{"compound": "Cu4MgNiGa2S8", "space_group": "I-4m2", "system": "wavelength: 555, thickness: 200", "method": "r²SCAN, from the optical spectrum", "ħω_p (Drude) [eV]": 1.45}
{"compound": "Ca2Mg2AlON3", "space_group": "P3m1", "method": "HSE06", "average volume per atom [A^3/atom]": 12.8}
{"compound": "RhIrSb2Se2", "space_group": "P2_1", "method": "r2SCAN", "average volume per atom [A^3/atom]": 20.1}
{"compound": "Zr2Nb2In", "space_group": "P4/nmm", "method": "r2SCAN", "density ρ [g/cm3]": 7.71, "cohesive energy (E_coh) [eV per atom]": 5.47, "total density of states (TDOS) at EF [per eV per atom]": 0.898}
{"compound": "Cs5SnBi2P", "space_group": "Pnma", "system": "temperature: 300", "method": "r²SCAN+rVV10", "c-axis κ_lat at 300 K from first-principles Boltzmann transport (r²SCAN) [W m-1 K-1]": 0.25}
{"compound": "hexagonal Sb2Te", "method": "r²SCAN, from the Fermi surface", "mean plasma energy ħω_p from r²SCAN [eV]": 1.38}
{"compound": "chromic oxide", "space_group": "Pbca", "system": "double counting: following, bands: r2scan, kelvin: 600, wavelength: 633", "method": "r²SCAN+DMFT at 600 K with no U on the anions, paramagnetic, at long wavelengths", "zero-frequency electronic refractive index n(0) within DMFT": 2.53, "experimental value": "Cr2O3 (eskolaite, R-3c): refractive index 2.5 (approximate value)"}
{"compound": "Bi3SbTe6", "space_group": "P2_1/m", "method": "r²SCAN+rVV10", "G [GPa]": 8, "Young's modulus E [GPa]": 22}